## SnCa3I8 in No. 166
r2SCAN + SOC results
valence spin splitting: 0.00 meV
valence spin splitting coefficient α: 0.00 eV Å
conduction spin splitting: 0.00 meV
conduction spin splitting coefficient α: 0.00 eV Å

## LuAgSe2 in P212121
r2SCAN + SOC results
valence spin splitting: 0.00 meV
valence spin splitting coefficient α: 0.14 eV Å
conduction spin splitting: 0.00 meV
conduction spin splitting coefficient α: 0.13 eV Å

## C4H12N2O10Se2V2 in No. 14
r2SCAN + SOC results
valence spin splitting: 0.00 meV
valence spin splitting coefficient α: 0.00 eV Å
conduction spin splitting: 0.00 meV
conduction spin splitting coefficient α: 0.00 eV Å

## HgAs in No. 166
r2SCAN + SOC results
valence spin splitting: 0.00 meV
valence spin splitting coefficient α: 0.00 eV Å
conduction spin splitting: 0.00 meV
conduction spin splitting coefficient α: 0.00 eV Å

## Ba3Al2ZrO8 in P-3m1
r2SCAN + SOC results
valence spin splitting: 0.00 meV
valence spin splitting coefficient α: 0.00 eV Å
conduction split off energy: 0.071 eV
conduction spin splitting: 0.00 meV
conduction spin splitting coefficient α: 0.00 eV Å

## Ba2S3 in No. 8
r2SCAN + SOC results
valence spin splitting: 0.00 meV
valence spin splitting coefficient α: 0.05 eV Å
conduction spin splitting: 12 meV

## WZnCa2N4 in No. 31
r2SCAN + SOC results
valence spin splitting: 0.00 meV
valence spin splitting coefficient α: 0.06 eV Å
conduction spin splitting: 17 meV

## C3H10CdNO7P in Cc
r2SCAN + SOC results
valence spin splitting: 2 meV
conduction spin splitting: 0.00 meV

## C16H18ClN3O2 in No. 2
r2SCAN + SOC results
valence spin splitting: 0.00 meV
valence spin splitting coefficient α: 0.00 eV Å
conduction spin splitting: 0.00 meV
conduction spin splitting coefficient α: 0.00 eV Å

## TaO2At in No. 63
r2SCAN + SOC results
valence spin splitting: 0.00 meV
valence spin splitting coefficient α: 0.00 eV Å
conduction spin splitting: 0.00 meV
conduction spin splitting coefficient α: 0.00 eV Å

## AuCs2Cl5 in No. 107
r2SCAN + SOC results
valence spin splitting: 3 meV
conduction spin splitting: 0.00 meV

## C8H12N6O3 in No. 2
r2SCAN + SOC results
valence spin splitting: 0.00 meV
valence spin splitting coefficient α: 0.00 eV Å
conduction spin splitting: 0.00 meV
conduction spin splitting coefficient α: 0.00 eV Å